Calculated properties

- RbZnP (space group P63/mmc), on the lattice of KZnP: hybrid DFT (HSE06) calculated smallest direct gap 1.918 eV
- GaAsSiTe (space group P3m1), on the lattice of GaAsSiSe: evGW@r²SCAN calculated smallest direct gap 1.904 eV
- InCu<sub>3</sub>O<sub>2</sub> (space group P2): HSE12 calculated smallest direct gap 0.170 eV
- ordered GaAs<sub>0.875</sub>Sb<sub>0.125</sub> (space group P-4m2), with the lattice vectors of In<sub>8</sub>As<sub>7</sub>Sb: r²SCANh calculated smallest direct gap 0.157 eV